{"compound": "the gas-phase dissociation MoF3Cl → MoF2Cl + F", "method": "ωB97M-V//ωB97X-D3(BJ)", "remark": "not checked against measurements", "BDE at 0 K [eV]": 4.54}
{"compound": "HfCl4(NH3) → HfCl3(NH3) + Cl (gas phase)", "method": "CCSD(T)//ωB97X-D3(BJ)", "remark": "not checked against measurements", "BDE at 0 K [eV]": 5.18}
{"compound": "loss of one In atom from In(OSiH3) to give SiH3O in the gas phase", "method": "B2GP-PLYP-D3(BJ)//ωB97X-D3(BJ)", "remark": "not checked against measurements", "BDE at 0 K [eV]": 4.54}
{"compound": "gas-phase dissociation Ta(NtBu)F2 → Ta(NtBu)F + F", "method": "ωB97M-V//ωB97X-D3(BJ)", "remark": "not checked against measurements; spin-contaminated", "BDE at 0 K [eV]": 6.57}
{"compound": "ReOCl2 → ReOCl + Cl (gas phase)", "method": "B2GP-PLYP-D3(BJ)//ωB97X-D3(BJ)", "remark": "not checked against measurements", "BDE at 0 K [eV]": 4.39}
{"compound": "GaOBr → GaO + Br (gas phase)", "method": "CCSD(T)//ωB97X-D3(BJ)", "remark": "not checked against measurements", "BDE at 0 K [eV]": 3.19}
{"compound": "the gas-phase dissociation AsHBr → AsBr + H", "method": "ωB97M-V//ωB97X-D3(BJ)", "remark": "not checked against measurements", "BDE at 0 K [eV]": 2.75}
{"compound": "WH2Cl3 → WHCl3 + H (gas phase)", "method": "r2SCAN-D4//ωB97X-D3(BJ)", "remark": "not checked against measurements; a structure keeps a stray imaginary mode", "BDE at 0 K [eV]": 2.22}
{"compound": "MgClI → MgCl + I (gas phase)", "method": "B2GP-PLYP-D3(BJ)//ωB97X-D3(BJ)", "remark": "not checked against measurements", "BDE at 0 K [eV]": 3.35}
{"compound": "Ru(O)H2 → Ru(O)H + H (gas phase)", "method": "ωB97M-V//ωB97X-D3(BJ)", "remark": "not checked against measurements", "BDE at 0 K [eV]": 2.74}
{"compound": "the gas-phase dissociation PCl4 → PCl3 + Cl", "method": "PBE0-D3(BJ)//ωB97X-D3(BJ)", "remark": "not checked against measurements", "BDE at 0 K [eV]": 1.13}
{"compound": "C2F5Cl → C2F5 + Cl (gas phase)", "system": "parent molecule: chloropentafluoroethane", "method": "r2SCAN-D4//ωB97X-D3(BJ)", "remark": "not checked against measurements", "BDE at 0 K [eV]": 3.49}
{"compound": "gas-phase dissociation GaHEt2 → GaEt2 + H", "method": "PBE0-D3(BJ)//ωB97X-D3(BJ)", "remark": "not checked against measurements", "BDE at 0 K [eV]": 3.25}
{"compound": "gas-phase dissociation SeCl(SMe) → Se(SMe) + Cl", "method": "r2SCAN-D4//ωB97X-D3(BJ)", "remark": "not checked against measurements", "BDE at 0 K [eV]": 2.37}
{"compound": "the gas-phase dissociation Ti(iPr)Cl3 → Ti(iPr)Cl2 + Cl", "method": "r2SCAN-D4//ωB97X-D3(BJ)", "remark": "not checked against measurements", "BDE at 0 K [eV]": 4.51}
{"compound": "the gas-phase dissociation Rh(NMe2)2 → Rh(NMe2) + NMe2", "method": "PBE0-D3(BJ)//ωB97X-D3(BJ)", "remark": "not checked against measurements", "BDE at 0 K [eV]": 2.60}